Formula & System & Method & Remark & Result \\
\hline
m-HfO$_2$ & Y–Si defect pair (Y$_{\mathrm{Hf}}$–Si$_{\mathrm{Hf}}$), charge 0, spin 1/2, about C1 symmetry, nucleus: O with 3 Hf at 2.12 to 2.16 Å and 1 O at 2.13 Å, with the most spin & HSE06 & a lower, rearranged state exists & ¹⁷O isotropic hyperfine coupling constant -76.2 MHz; ¹⁷O anisotropic HFCC A$_{aniso}$ (A∥ = A$_{iso}$ + 2A_aniso) -82.2 MHz; ¹⁷O NQCC -7.08 MHz; EFG asymmetry parameter η 0.20; Voronoi spin population of the atom 0.500 electrons; l = 0 projected spin population in the atom's PAW sphere 0.013 electrons \\
amorphous In-Ga-Zn oxide (In:Ga:Zn = 3:1:2) & O atom (bonded to 2 In and 1 Ga; 2.93 Å from the defect) at an O vacancy (charge +2; the missing O was bonded to 2 In and 1 Zn; nearest metals Zn at 2.2 Å, In at 2.6 Å, In at 2.6 Å, Zn at 2.9 Å and In at 3.1 Å) & r2SCAN & such values missed their lab check; a learned potential made the glass & ¹⁷O quadrupolar coupling constant C_Q 4.94 MHz; EFG asymmetry parameter η 0.54 \\
amorphous In-Ga-O with In:Ga = 1:2 & O atom (neighbours Ga at 1.88 Å (which has 5 O), In at 2.11 Å (6 O), In at 2.14 Å (6 O), In at 2.43 Å (6 O)), defect-free, quenched sample 4 & LAK ΔSCF on r2SCAN geometries & not checked against measurements; a learned potential made the glass & O 1s core-level shift (CLS) from the mean O binding energy in the pristine film -0.05 eV \\
Zn$_2$SnO$_4$ (P$_{4122}$) with substitutional Ce_Zn on 3.12% of Zn sites, 7.7×10²⁰ /cm³ & periodic array of neutral dopants, site beside 4 O, at the undoped r2SCAN lattice, no spin-orbit coupling & TASK on r2SCAN geometries & not checked against measurements; the relaxation didn't fully converge & Fermi energy measured from the bottom of the conduction band for rigid filling of the undoped host bands with as many electrons 0.888 eV; g(E$_F$) of the undoped host in the rigid-band model at equal electron concentration 1.6e+21 per eV per cm³ \\